PBEsol run on wurtz-stannite CdCu2SiSe4, ε = +2% along [100], all other strain components zero finished: computed band gap = 0.32 eV
HSE06 run on WMoVS4 [No. 8] (remark: not the ground state) finished: formation energy = -0.95 eV/atom
r²SCAN run on W2C [R-3m] finished: resistivity times mean free path, ρλ (in the basal plane) = 7.769 10⁻¹⁶ Ω m², resistivity times mean free path, ρλ (along c) = 10.62 10⁻¹⁶ Ω m²
r²SCAN run on Ti3Ir2NiAl3 [P-62m], +1.5% biaxial strain in the (0001) plane finished: lattice constant a = 7.218 Å, lattice constant c = 2.982 Å, density = 8.239 g/cm³, mean distance to the nearest neighbour = 2.566 Å, shortest distance from Al to its first shell of neighbours = 2.424 Å, longest distance from Al to its first shell of neighbours = 2.424 Å